trigonal LiIrSe2 in P-3m1, No. 164 was studied in r2SCAN+rVV10, where its energy of formation equals -0.75 eV per atom.

Ag$_{2}$WSe$_{4}$ in I-42m was studied in r2SCAN+rVV10, where its energy of formation equals -0.23 eV per atom.

DySc$_{2}$Ru$_{2}$Ir in P4/mmm was studied in DFT (r2SCAN), where its energy of formation equals -0.69 eV per atom.

Zn2I3Br3 in C2 was studied in r2SCANh, where its energy of formation equals -0.75 eV per atom.

4Hb-TaS2 in P63/mmc was studied in rev-vdW-DF2, where its energy of formation equals -1.13 eV per atom. In the lab, TaS2 (hexagonal) shows a formation enthalpy of -354 kJ/mol (298 K).

Mn$_{5}$Fe$_{3}$Si$_{16}$ in P4/mmm was studied in DFT (r2SCAN), where its energy of formation equals -0.21 eV per atom.

SrCu$_{2}$As$_{2}$ in C2/m (NM calculation) was studied in DFT (r2SCAN), where its energy of formation equals -0.61 eV per atom.

RbBaSr$_{3}$MgSbTe$_{4}$ in P4/nmm was studied in DFT (r2SCAN), where its energy of formation equals -1.67 eV per atom.

Within DFT (r2SCAN), Ti$_{9}$N$_{8}$ in P-31m is found to have an energy of formation of -1.88 eV per atom.

ScTi$_{3}$S$_{4}$ in P-6m2 was studied in DFT (r2SCAN), where its energy of formation equals -1.71 eV per atom.

Within DFT (PBEsol), Pd$_{4}$CuH$_{4}$ in I4/m is found to have an energy of formation of -0.13 eV per atom.

Si$_{31}$C$_{33}$ in P-43m was studied in DFT (r2SCAN), where its energy of formation equals -0.24 eV per atom.

Rb3PtIn in P-6m2 was studied in DFT (r2SCAN), where its energy of formation equals -0.20 eV per atom.

Within optB86b-vdW, Li$_{2}$LuCu$_{2}$Te$_{4}$ in P-3m1 is found to have an energy of formation of -0.73 eV per atom.

Within hybrid DFT (HSE06), MgSi$_{10}$C$_{10}$ in P3m1 is found to have an energy of formation of -0.24 eV per atom.

Y$_{2}$Sc$_{2}$Te$_{2}$Se$_{3}$S$_{2}$ in P-1 was studied in r2SCANh, where its energy of formation equals -1.86 eV per atom.